Simulation summary

Task: estimate the r2SCAN result for RaBe2Si2O7 (Pmn21).
Answer: principal component of the electric field gradient at the radium site -9.92 ×10²¹ V/m², EFG asymmetry parameter η at the Ra site 0.11, principal component of the electric field gradient at the beryllium site -0.24 ×10²¹ V/m², EFG asymmetry parameter η at the Be site 0.55, absolute value of eQV_zz/h at the beryllium nucleus 0.305 MHz and highest zero-field quadrupole resonance frequency of the Be nuclei 0.160 MHz

Q: What does r2SCAN+rVV10 give for CsNaSb (I4/mmm)?
A: The me* is 0.29 m0.

Q: What does r2SCAN+rVV10 give for C20H20CoN2O8 (P-1)?
A: The electron occupation of the 2p subshell per nitrogen atom is 3.4, the normalized first moment of the occupied N 2p projected density of states about the VBM is -5.37 eV, the electron occupation of the 1s subshell per hydrogen atom is 0.6, the normalized first moment of the occupied H 1s projected density of states about the VBM is -6.97 eV, the electron occupation of the 3d subshell per cobalt atom is 7.2 and the normalized first moment of the occupied Co 3d projected density of states about the VBM is -1.81 eV.

Q: What does r2SCAN give for Y12Fe6Sn (Im-3)?
A: The bulk modulus B0 is 55 GPa.

Task: estimate the r2SCAN+U result for Cs2NaMnF6 (C2/m).
Answer: stiffness matrix element C46 -1.4 GPa

Task: estimate the r2SCAN result for Ti8Sn2Te (C2/m).
Answer: (ρλ)_max (worst transport axis) 83.1 ×10⁻¹⁶ Ω m²

Task: estimate the r2SCAN result for Sr2Pt3Zn6 (P-62m).
Answer: (ρλ)_max (worst transport axis) 16.3 ×10⁻¹⁶ Ω m²

Task: estimate the r2SCAN result for MgPt5Bi (P4/mmm) (remark: metallic, and in good metals electrons carry most of the heat).
Answer: Pugh's ratio B/G 2.74, longitudinal sound velocity vL 3.94 km/s, transverse acoustic velocity 1.95 km/s, average sound velocity 2.19 km/s, θ_Debye 251 K and κ_min 0.64 W m-1 K-1

Q: What does r2SCAN give for Ba2Mg12Pt7 (P-6)?
A: The density of states at the Fermi level is 0.32 per eV per atom.

Q: What does r2SCAN+rVV10 shifted to the HSE06 gap give for Na3TmI6 (C2) (remark: 4f levels left out)?
A: The photon energy at which the direct absorption coefficient reaches 1 μm⁻¹ is 4.66 eV, the calculated onset–gap separation (E_onset − E_gap) is 0.22 eV, the photon energy at which the direct absorption coefficient reaches 10 μm⁻¹ is 4.80 eV, the direct-transition absorption coefficient α(589 nm) is 0.00 per μm and the theoretical maximum power conversion efficiency of a 0.5 μm thick solar cell from direct absorption is 0.0 %.

Q: What does r2SCAN+rVV10 give for Ca2RhB (R3m)?
A: The ε″ (interband, 3 eV) is 6.5 and the ε″ (interband, 5 eV) is 2.9.

Task: estimate the r2SCAN+U result for Sr2MnPdO6 (R-3).
Answer: site-resolved magnetic moment (Mn) 2.69 Bohr magnetons and site-resolved magnetic moment (Pd) 0.07 Bohr magnetons

Q: What does r2SCAN+U shifted to the HSE06 gap give for Li4NiTiO6 (C2)?
A: The n(589 nm, E ⊥ ab) is 2.32, the refractive index nb at 589 nm is 2.54 and the index of refraction along a at a wavelength of 589 nm is 2.55.

Q: What does r2SCAN give for Zr3Ti4 (P63/m)?
A: The principal component of the electric field gradient at the zirconium site is 7.63 ×10²¹ V/m², the EFG asymmetry parameter η at the Zr site is 0.12, the absolute value of eQV_zz/h at the zirconium nucleus is 32.5 MHz and the highest zero-field quadrupole resonance frequency of the Zr nuclei is 9.71 MHz.

Task: estimate the r2SCAN result for MgCoRhAl (F-43m).
Answer: ΔEf -0.5 eV atom⁻¹

Task: estimate the r2SCAN result for NaYb(BH4)4 (C2/c).
Answer: E_above_hull 36 meV/atom, cohesive energy (E_coh) 3.25 eV atom⁻¹, mass density 1.91 g/cm³ and spin-orbit-corrected formation energy per atom -0.289 eV atom⁻¹